First-principles data

Calculations on amorphous Ni66Pd18N10P6 with DFT-r2SCAN (remark: a learned potential made the glass) yield a density of 8.914 g/cm³, a mean coordination of 11.3 and a mean bond length of 2.501 Å.